Simulation summary

HSE06 + Boltzmann transport with a constant mean free path run on HfCo3B2 [P6/mmm], r2SCAN structure (remark: the same calculation in r2SCAN missed its lab check; the lattice has imaginary phonons at 295 K in one or more functionals; so anisotropic that a polycrystal's value can lie far from the mean) finished: n_H(295 K) from the magnitude of the mean Hall coefficient = 7.53 ×10²² cm⁻³, μ_H(295 K) per nm of mean free path = 0.656 cm2/V·s